Simulation summary

According to GGA-PBEsol, ordered ZnS<sub>0.6</sub>Te<sub>0.2</sub>Se<sub>0.2</sub> in P1 has a m<sub>h</sub>* (harmonic average over directions) of 0.323 m_e, a G<sub>Hill</sub> of 30.91 GPa, a Young's modulus E in the Hill approximation of 80.63 GPa, a highest zone-center phonon frequency of the computed cell of 318.1 cm-1, a formation energy referenced to the C2 phases of Zn<sub>5</sub>S<sub>3</sub>Se<sub>2</sub> and Zn<sub>5</sub>S<sub>3</sub>Te<sub>2</sub> of 3.609 meV atom⁻¹ and a ν<sub>VRH</sub> of 0.304.

According to PET-OMat-S (machine-learned potential), Al1 Cu1 Ni1 Ti1 in P6<sub>3</sub>mc has a volume of 13.7 Å³/atom.

According to PET-MAD-S 1.6 (machine-learned potential), ordered Ga<sub>2</sub>Se<sub>2.5</sub>S<sub>0.5</sub> in Cm has a B<sub>0</sub> of 23 GPa.

At the r²SCAN level, In2 N4 Si1 Zn1 in I-42m shows a lowest ω<sub>opt</sub>(Γ) (< 0 if imaginary) of 145.5 cm-1.

At the r²SCAN level, BaSiTeO6 in P-6c2 shows a lowest ω<sub>opt</sub>(Γ) (< 0 if imaginary) of 60.03 cm-1, an average electronic part of the relative permittivity of 3.187, an orientationally averaged refractive index in the long-wavelength limit of 1.785 and a Δn (n<sub>e</sub> − n<sub>o</sub>) of -0.092.

According to r2SCAN+D3(BJ)-ATM, Mg4InGaSb2N8 in Pm has an average electronic part of the relative permittivity of 5.318 and an orientationally averaged refractive index in the long-wavelength limit of 2.306.

According to GGA-PBEsol, Nb5 Ru1 in Cmmm has a lowest ω<sub>opt</sub>(Γ) (< 0 if imaginary) of 120.8 cm-1.

According to r2SCAN+rVV10, Cd1 Pb6 S7 in I4/mmm has an average electron effective mass of 0.26 m_e.

According to r²SCAN, Y2Zr3Zn2 in R3m (on the lattice of La2Zr3Zn2) has a ⟨d<sub>NN</sub>⟩ of 2.961 Å and a mean first-shell distance ⟨R⟩ for the Y site of 3.367 Å.

According to GGA-PBEsol, Mg1 Pd5 in Cmmm (+2.4% biaxial strain in the (001) plane) has a lowest ω<sub>opt</sub>(Γ) (< 0 if imaginary) of 110.3 cm-1.

According to GGA-PBEsol, Mg3 Pd4 Zr1 in P4/mmm has a volume of 16.1 Å³/atom.

According to MACE-MPA-0 (machine-learned potential), Sc3AlN4 in Pm-3m (at 5 GPa) has a volume of 10.6 Å³/atom.

At the MACE-MPA-0 (machine-learned potential) level, Au1 N1 Ta1 Zr2 in P4/mmm shows a lowest ω<sub>opt</sub>(Γ) (< 0 if imaginary) of 68.37 cm-1.

According to HSE, As1 Mn1 Se4 in P-1 has an average DOS within approximately ±0.4 eV of the Fermi level of 0.246 states/eV per atom, a spin polarisation near the Fermi level of 7.71 % and a maximum spin magnetic moment on a single atom of 3.552 μB.

According to GGA-PBEsol, P2 Sn1 in Pa-3 has a ΔH<sub>f</sub> of -0.04 eV/atom.

According to vdW-DF-cx, Au1 Pd1 in R-3m has a volume of 15.9 Å³/atom.